We ran PBE0-D3(BJ)//ωB97X-D3(BJ) on the gas-phase bond fission of ScF2 yielding ScF + F (remark: not checked against measurements) and found that its BDE at 0 K is 6.44 eV.

We ran ωB97X-D3(BJ) on the gas-phase oxidative addition RhCp + CH3CH2I → Rh(C2H5)CpI and found that its Hirshfeld charge on Rh in the product is 0.33 e.

When the reaction Hf(NO3)4 → Hf(NO3)3* + NO3* (with one of the surface's OH pulled off it and onto the Hf) on amorphous Ta2O5 with 4.7 OH per nm² (1.27 nm² cell) is calculated with rev-vdW-DF2//r2SCAN+rVV10 (remark: r2SCAN+rVV10 missed its lab check on barriers; one patch of a glass that a learned potential made; the slab has a lower form), the energy barrier with respect to the adsorbed state is 1.35 eV and the transition-state level, with the zero of energy at the separated reactants is -0.68 eV.

We ran dielectric-dependent r2SCAN hybrid on r2SCAN geometries on the Frank partial bounding an intrinsic stacking fault in carborundum (SiC) [No. 186] (4H polytype, Burgers vector 1/4[0001], line along ⟨11-20⟩, fault plane (0001), lowest core structure found, dipole array with cores 16 Å apart) (remark: not checked against measurements; a split core, whose energy depends on the cell) and found that its total energy per unit length of dislocation line, E_core + Eel + ESF, C/Si core average is 2.548 eV/Å.

When the etch step *RuO + *F → RuOF(g) (the Ru is an adatom, and takes F from the terrace) on (0001) surface of ruthenium carrying 8.9 F per nm² on the terrace (1.01 nm² cell) is calculated with r2SCAN+rVV10 (remark: not checked against measurements; the initial surface has a lower form; the open-shell product is less sure), the reaction energy to the separated products is 3.25 eV.

We ran DFT-PBEsol on grain boundary diffusion of As along the Σ5 (310)[001] symmetric tilt grain boundary in fcc Cu (remark: the same calculation in r2SCAN missed its lab check) and found that its activation enthalpy of diffusion in the [001] direction, including any defect formation enthalpy is 0.86 eV, its activation enthalpy of diffusion in the [1-30] direction, including any defect formation enthalpy is 1.21 eV, its change in diffusion activation energy from bulk to boundary (direction of lowest activation energy) is -0.91 eV and its Qgb,min − Q_bulk + E_seg is -1.51 eV.

We ran LAK on r2SCAN geometries on an O atom (bonded to 2 In and 2 Ga; to 2 In and 1 Ga without the defect; 2.37 Å from the defect) at interstitial H (charge -1; as H on metal; nearest metals In at 1.8 Å, In at 1.9 Å, Ga at 2.8 Å, Ga at 3.0 Å and Ga at 3.7 Å) in a-In-Ga-O (cation ratio In:Ga = 3:1) (remark: such values missed their lab check; a learned potential made the glass; usually not the lowest form at this charge) and found that its electric quadrupole coupling constant C_Q of the O-17 nucleus is -1.40 MHz.

We ran RPBE at r2SCAN's lattice on Mg replacing Si (Mg_Si) in beta-trisilicon tetranitride [No. 176] (charge -2, Cs symmetry, local vibrational mode: the 2nd highest of 3, mostly of atoms other than the defect's Mg) and found that its harmonic wavenumber is 1192 cm⁻¹.

We ran transition-state theory with Eckart tunneling on PW6B95-D3(BJ)//ωB97X-D3(BJ) on the vapor-phase abstraction reaction between CuI and SiH3 that yields a free Cu atom and SiH3I (remark: not checked against measurements; overstated, as the saddle lies below the reactants) and found that its common logarithm of the high-pressure limiting rate coefficient in cm³ molecule⁻¹ s⁻¹ at 100 °C is -9.4, its common logarithm of the high-pressure limiting rate coefficient in cm³ molecule⁻¹ s⁻¹ at 200 °C is -9.3, its common logarithm of the high-pressure limiting rate coefficient in cm³ molecule⁻¹ s⁻¹ at 300 °C is -9.3 and its common logarithm of the high-pressure limiting rate coefficient in cm³ molecule⁻¹ s⁻¹ at 400 °C is -9.4.

We ran r2SCAN+rVV10 on the reaction H2O(g) → O(surface) + H2(g) on O/NiAl(110) with 8.7 O atoms nm⁻² adsorbed on the originally clean surface (0.92 nm² cell) (remark: this method missed its lab check; a rebuilt layer, which a real surface needn't reach; r2SCAN+rVV10's magnetism here may be an artefact) and found that its mean reaction energy between zero coverage and this coverage is -1.33 eV.

We ran DFT (r2SCAN) on an In atom (with a share of the trapped electrons; neighbours O at 2.17 and 2.26 Å; nearest metal Zn at 3.33 Å; 3.12 Å from the defect) at interstitial H (charge -1; as a hydroxyl; nearest metals Ga at 2.5 Å, Zn at 2.7 Å, In at 2.8 Å, In at 3.1 Å and In at 3.1 Å) in low-density non-crystalline InGaZnO4 (mass density 4.75 g/cm³) (remark: not checked against measurements; a learned potential made the glass; metals trap two of the electrons, and in HSE06 such forms are almost never as stable as charge +1; includes a lasting rearrangement of the glass; without the cell's charged background, about 0.2 eV higher per unit of positive charge; with the core hole its sign may differ) and found that its In 1s binding energy shift in the initial-state approximation, relative to the In mean in the pristine film is -0.18 eV and its In 1s binding energy shift without final-state effects, relative to the same atom in the absence of the defect is 0.08 eV.

When a substitutional Ag atom (Ag_Si) in elemental silicon (Si) (charge +1) is calculated with HSE06 (partly with r2SCAN force constants) + T-matrix (remark: not checked against measurements; rough, as its electronic state depends on the k-points; rough, as an atom is too loosely held to be harmonic; the force constants are rough), the frequency of resonant phonon scattering is 1.3 THz.